{"compound": "diamond cubic elemental silicon", "space_group": "Fd-3m, #227", "system": "substitutional tungsten atom, spin state with total moment 2 μB for defect charge 0 and 1 μB for defect charge -1", "method": "DFT-r2SCAN", "remark": "one charge would lose its carrier to a band; such values missed their lab check", "Franck–Condon relaxation energy in charge state 0 after a vertical transition from charge state -1 [eV]": 0.04, "Huang-Rhys parameter for charge state 0, from the relaxed geometry of charge state -1": 1.2, "ħω_eff, charge state q = 0, along the 0/-1 configuration coordinate [meV]": 34, "Franck–Condon relaxation energy in charge state -1 after a vertical transition from charge state 0 [eV]": 0.04, "Huang-Rhys parameter for charge state -1, from the relaxed geometry of charge state 0": 1.2, "ħω_eff, charge state q = -1, along the 0/-1 configuration coordinate [meV]": 34}
{"compound": "beta-trisilicon tetranitride", "space_group": "P6_3/m, #176", "system": "complex of a vacant nitrogen site and a magnesium-on-silicon substitution, N site, CN = 3 (Si), d_avg = 1.73 Å, M = 0 μB (q = -1), 1 μB (q = -2)", "method": "HISS", "remark": "such values missed their lab check", "Franck–Condon relaxation energy in charge state -1 after a vertical transition from charge state -2 [eV]": 1.04, "Huang-Rhys parameter for charge state -1, from the relaxed geometry of charge state -2": 24, "ħω_eff, charge state q = -1, along the -1/-2 configuration coordinate [meV]": 37, "Franck–Condon relaxation energy in charge state -2 after a vertical transition from charge state -1 [eV]": 1.09, "Huang-Rhys parameter for charge state -2, from the relaxed geometry of charge state -1": 24, "ħω_eff, charge state q = -2, along the -1/-2 configuration coordinate [meV]": 40}
{"compound": "α-quartz SiO2", "space_group": "P3221", "system": "Se on O's site, net spin 1 μB at charge -1 and 0 μB at charge -2, in a metastable form at charge -1", "method": "DD-r2SCAN", "remark": "one charge is never the lowest (negative U); such values missed their lab check", "Franck–Condon relaxation energy in charge state -1 after a vertical transition from charge state -2 [eV]": 1.05, "Huang-Rhys parameter for charge state -1, from the relaxed geometry of charge state -2": 38, "ħω_eff, charge state q = -1, along the -1/-2 configuration coordinate [meV]": 20, "Franck–Condon relaxation energy in charge state -2 after a vertical transition from charge state -1 [eV]": 1.10, "Huang-Rhys parameter for charge state -2, from the relaxed geometry of charge state -1": 40, "ħω_eff, charge state q = -2, along the -1/-2 configuration coordinate [meV]": 21}
{"compound": "indium gallium zinc oxide", "space_group": "P2/m, #10", "system": "oxygen divacancy, ordered-cation model, O site with local environment Ga×2, Zn×2, mean 1.99 Å, and O site with local environment Ga×2, Zn×2, mean 1.99 Å, N↑ − N↓ equivalent to 1 μB at q = +1 and 0 μB at q = 0, q = +1 not in its lowest-energy configuration but a metastable one", "method": "DFT-r2SCAN", "remark": "one charge is never the lowest (negative U); such values missed their lab check", "Franck–Condon relaxation energy in charge state +1 after a vertical transition from charge state 0 [eV]": 0.94, "Huang-Rhys parameter for charge state +1, from the relaxed geometry of charge state 0": 60, "ħω_eff, charge state q = +1, along the +1/0 configuration coordinate [meV]": 12, "Franck–Condon relaxation energy in charge state 0 after a vertical transition from charge state +1 [eV]": 0.97, "Huang-Rhys parameter for charge state 0, from the relaxed geometry of charge state +1": 53, "ħω_eff, charge state q = 0, along the +1/0 configuration coordinate [meV]": 14}
{"compound": "monoclinic hafnium(IV) oxide", "space_group": "P2_1/c, #14", "system": "complex of a vacant oxygen site and a fluorine-on-oxygen substitution, first O site 3-coordinate by Hf, mean 2.08 Å, second O site 3-coordinate by Hf, mean 2.08 Å, spin-only moments 1 μB (charge +2) and 0 μB (charge +1), charge +1 in a higher-lying local minimum", "method": "DFT-r2SCAN", "remark": "the pair isn't bound at some charges; such values missed their lab check", "Franck–Condon relaxation energy in charge state +2 after a vertical transition from charge state +1 [eV]": 1.03, "Huang-Rhys parameter for charge state +2, from the relaxed geometry of charge state +1": 34, "ħω_eff, charge state q = +2, along the +2/+1 configuration coordinate [meV]": 24, "Franck–Condon relaxation energy in charge state +1 after a vertical transition from charge state +2 [eV]": 0.94, "Huang-Rhys parameter for charge state +1, from the relaxed geometry of charge state +2": 32, "ħω_eff, charge state q = +1, along the +2/+1 configuration coordinate [meV]": 23}
{"compound": "4H-SiC", "space_group": "P63mc", "system": "Ta on Si's site, on the quasi-cubic site of Si, net spin 0 μB at charge +1 and 1 μB at charge 0", "method": "DD-r2SCAN", "remark": "such values missed their lab check", "Franck–Condon relaxation energy in charge state +1 after a vertical transition from charge state 0 [eV]": 0.39, "Huang-Rhys parameter for charge state +1, from the relaxed geometry of charge state 0": 9.9, "ħω_eff, charge state q = +1, along the +1/0 configuration coordinate [meV]": 32, "Franck–Condon relaxation energy in charge state 0 after a vertical transition from charge state +1 [eV]": 0.34, "Huang-Rhys parameter for charge state 0, from the relaxed geometry of charge state +1": 9.2, "ħω_eff, charge state q = 0, along the +1/0 configuration coordinate [meV]": 30}
{"compound": "wurtzite GaN", "space_group": "P63mc", "system": "Ta on Ga's site, net spin 0 μB at charge +2 and 1 μB at charge +1", "method": "DFT-HSE06", "remark": "from an extrapolated curve; such values missed their lab check", "Franck–Condon relaxation energy in charge state +1 after a vertical transition from charge state +2 [eV]": 0.61, "Huang-Rhys parameter for charge state +1, from the relaxed geometry of charge state +2": 15}
{"compound": "zinc-blende SiGe", "space_group": "F-43m", "system": "Y on Si's site, an ordered alloy, net spin 0 μB at charge +1 and 1 μB at charge 0", "method": "DFT-HSE06", "remark": "such values missed their lab check", "Franck–Condon relaxation energy in charge state +1 after a vertical transition from charge state 0 [eV]": 0.35, "Franck–Condon relaxation energy in charge state 0 after a vertical transition from charge state +1 [eV]": 0.18}
{"compound": "germanium-I", "system": "complex of hydrogen at an interstitial site and a substitutional tin atom, total magnetic moment 0 μB for q = +1 and 1 μB for q = 0, metastable configuration at q = 0", "method": "DFT-HSE06", "remark": "one charge is never the lowest (negative U); the pair isn't bound at some charges; depends on the cell's size; from an extrapolated curve; such values missed their lab check", "Franck–Condon relaxation energy in charge state 0 after a vertical transition from charge state +1 [eV]": 0.01, "Huang-Rhys parameter for charge state 0, from the relaxed geometry of charge state +1": 1.1}
{"compound": "CuAu-type In0.5Ga0.5As", "system": "platinum-on-gallium substitution, spin state with total moment 1 μB for defect charge 0 and 0 μB for defect charge -1", "method": "HISS", "remark": "such values missed their lab check", "Franck–Condon relaxation energy in charge state 0 after a vertical transition from charge state -1 [eV]": 0.20, "Huang-Rhys parameter for charge state 0, from the relaxed geometry of charge state -1": 19, "ħω_eff, charge state q = 0, along the 0/-1 configuration coordinate [meV]": 10, "Franck–Condon relaxation energy in charge state -1 after a vertical transition from charge state 0 [eV]": 0.17, "Huang-Rhys parameter for charge state -1, from the relaxed geometry of charge state 0": 17, "ħω_eff, charge state q = -1, along the 0/-1 configuration coordinate [meV]": 9}
{"compound": "w-aluminium nitride", "system": "hydrogen at an interstitial site, total magnetic moment 0 μB for q = +1 and 1 μB for q = 0, metastable configuration at q = 0", "method": "HISS", "remark": "one charge is never the lowest (negative U); from an extrapolated curve; such values missed their lab check", "Franck–Condon relaxation energy in charge state 0 after a vertical transition from charge state +1 [eV]": 1.44, "Huang-Rhys parameter for charge state 0, from the relaxed geometry of charge state +1": 31}
{"compound": "monoclinic zirconium(IV) oxide", "system": "sulfur-on-oxygen substitution, 3-coordinate O site, mean O–Zr bond length 2.09 Å, spin-only moments 0 μB (charge +6) and 1 μB (charge +5), charge +6 in a higher-lying local minimum", "method": "DFT-r2SCAN", "remark": "it has rearranged away from the named sites; one charge is never the lowest (negative U); an unsure charge correction; from an extrapolated curve; such values missed their lab check", "Franck–Condon relaxation energy in charge state +6 after a vertical transition from charge state +5 [eV]": 2.39}
{"compound": "beta-gallium sesquioxide", "space_group": "C2/m, #12", "system": "vacant gallium site, 4-coordinate Ga site, mean Ga–O bond length 1.84 Å, spin-only moments 1 μB (charge -2) and 0 μB (charge -3), charge -3 in a higher-lying local minimum", "method": "DFT-r2SCAN", "remark": "one charge is never the lowest (negative U); such values missed their lab check", "Franck–Condon relaxation energy in charge state -2 after a vertical transition from charge state -3 [eV]": 0.81, "Huang-Rhys parameter for charge state -2, from the relaxed geometry of charge state -3": 19, "ħω_eff, charge state q = -2, along the -2/-3 configuration coordinate [meV]": 34, "Franck–Condon relaxation energy in charge state -3 after a vertical transition from charge state -2 [eV]": 1.16, "Huang-Rhys parameter for charge state -3, from the relaxed geometry of charge state -2": 26, "ħω_eff, charge state q = -3, along the -2/-3 configuration coordinate [meV]": 39}
{"compound": "ordered Hf0.5Zr0.5O2", "space_group": "Pc, #7", "system": "tungsten-on-hafnium substitution, spin state with total moment 1 μB for defect charge -5 and 0 μB for defect charge -6", "method": "DFT-r2SCAN", "remark": "one charge is never the lowest (negative U); the same atoms are lower as another defect; an unsure charge correction; one charge would lose its carrier to a band; from an extrapolated curve; such values missed their lab check", "Franck–Condon relaxation energy in charge state -6 after a vertical transition from charge state -5 [eV]": 1.50, "Huang-Rhys parameter for charge state -6, from the relaxed geometry of charge state -5": 49}
{"compound": "α-aluminum(III) oxide", "system": "hydrogen at an interstitial site, spin state with total moment 0 μB for defect charge +1 and 1 μB for defect charge 0", "method": "HISS", "remark": "one charge is never the lowest (negative U); such values missed their lab check", "Franck–Condon relaxation energy in charge state +1 after a vertical transition from charge state 0 [eV]": 4.64}